{"compound": "Mo2TaSe6", "space_group": "Cm, #8", "system": "(001) in-plane biaxial strain of -2.4%", "method": "r2SCAN+D3(BJ)", "lattice parameter a [Å]": 17.07, "lattice parameter b [Å]": 3.284, "lattice parameter c [Å]": 6.729, "ρ [g/cm3]": 7.774, "⟨d_NN⟩ [Å]": 2.523, "minimum first-shell coordination distance d_min of Se [Å]": 2.501}
{"compound": "Zn2CdSTe2", "space_group": "C222, #21", "method": "HSE06", "lattice parameter a [Å]": 4.253, "lattice parameter b [Å]": 7.225, "lattice parameter c [Å]": 9.709, "ρ [g/cm3]": 5.904, "⟨d_NN⟩ [Å]": 2.607, "minimum first-shell coordination distance d_min of Zn [Å]": 2.491}
{"compound": "WSiO4", "space_group": "I4_1md, #109", "system": "I41md-ordered", "method": "r2SCAN", "lattice parameter a [Å]": 6.121, "lattice parameter c [Å]": 6.057, "ρ [g/cm3]": 8.077, "⟨d_NN⟩ [Å]": 1.789}
{"compound": "SnGe4Si7", "space_group": "Cm, #8", "system": "(010) in-plane biaxial strain of -3%", "method": "PBEsol", "lattice parameter a [Å]": 14.24, "lattice parameter b [Å]": 4.016, "lattice parameter c [Å]": 9.164, "ρ [g/cm3]": 3.996, "⟨d_NN⟩ [Å]": 2.358, "minimum first-shell coordination distance d_min of Si [Å]": 2.297}
{"compound": "C8H6I4", "space_group": "P-1, #2", "system": "pressurized to 6 GPa", "method": "r2SCAN+D3(BJ)", "lattice parameter a [Å]": 3.978, "lattice parameter b [Å]": 7.277, "lattice parameter c [Å]": 8.692, "ρ [g/cm3]": 4.257, "⟨d_NN⟩ [Å]": 1.381, "minimum first-shell coordination distance d_min of H [Å]": 1.080}
{"compound": "Sc2TaCo", "space_group": "Imm2", "system": "+1% biaxial strain in the (010) plane", "method": "r2SCAN", "lattice parameter a [Å]": 3.247, "lattice parameter b [Å]": 4.715, "lattice parameter c [Å]": 9.636, "ρ [g/cm3]": 7.424, "⟨d_NN⟩ [Å]": 2.615, "minimum first-shell coordination distance d_min of Co [Å]": 2.439}
{"compound": "Ir6CrV", "space_group": "P4/mmm, #123", "method": "PBEsol", "lattice parameter a [Å]": 5.356, "lattice parameter c [Å]": 3.788, "ρ [g/cm3]": 19.19, "⟨d_NN⟩ [Å]": 2.674}
{"compound": "VMn2GaO6", "space_group": "R3", "system": "+1.6% biaxial strain in the (0001) plane", "method": "r2SCAN", "lattice parameter a [Å]": 5.142, "lattice parameter c [Å]": 13.48, "ρ [g/cm3]": 5.270, "⟨d_NN⟩ [Å]": 1.940, "minimum first-shell coordination distance d_min of O [Å]": 1.900, "longest center-to-vertex distance in the O coordination polyhedron [Å]": 2.155}
{"compound": "ordered Mo0.75W0.25Te2", "space_group": "Imm2, #44", "system": "uniaxial strain ε = -1.6% along [100]", "method": "r2SCAN+rVV10", "lattice parameter a [Å]": 3.490, "lattice parameter b [Å]": 28.51, "lattice parameter c [Å]": 6.164, "ρ [g/cm3]": 8.083, "⟨d_NN⟩ [Å]": 2.717, "minimum first-shell coordination distance d_min of W [Å]": 2.719}
{"compound": "In2CaSiO6", "space_group": "Cc, #9", "system": "pressurized to 6 GPa", "method": "r2SCAN", "lattice parameter a [Å]": 10.64, "lattice parameter b [Å]": 8.899, "lattice parameter c [Å]": 5.504, "ρ [g/cm3]": 5.285, "⟨d_NN⟩ [Å]": 1.885, "minimum first-shell coordination distance d_min of O [Å]": 1.610}
{"compound": "Al4Fe3Mn2", "space_group": "P-3m1, #164", "system": "pressurized to 12 GPa", "method": "PBEsol", "lattice parameter a [Å]": 3.990, "lattice parameter c [Å]": 7.265, "ρ [g/cm3]": 6.389, "⟨d_NN⟩ [Å]": 2.347, "minimum first-shell coordination distance d_min of Al [Å]": 2.369, "longest center-to-vertex distance in the Al coordination polyhedron [Å]": 2.826}
{"compound": "CsICl6", "space_group": "R-3, #148", "method": "HSE06", "lattice parameter a [Å]": 10.16, "lattice parameter c [Å]": 9.134, "ρ [g/cm3]": 2.885, "⟨d_NN⟩ [Å]": 2.624, "minimum first-shell coordination distance d_min of Cl [Å]": 2.470, "longest center-to-vertex distance in the Cl coordination polyhedron [Å]": 2.470}